First-principles data

At the DFT (PBEsol) level, CsF6FrPb2 (Fm-3m, #225) (-2.4% (111) biaxial strain, out-of-plane dimension fixed) (remark: without LO-TO splitting) shows an ω_max(Γ) of 452 cm⁻¹.

According to DFT (LDA), GeSi11 (P3m1) has a direction-averaged hole mass m_h (harmonic mean) of 0.239 m_0.

At the rev-vdW-DF2 level, In2HfCl2Br4 (C2/m) shows an E_form of -1.47 eV per atom.

At the GAM level, Ag4Te4Ti (I-42m, #121) shows a CBM effective mass of 1.85 m_0.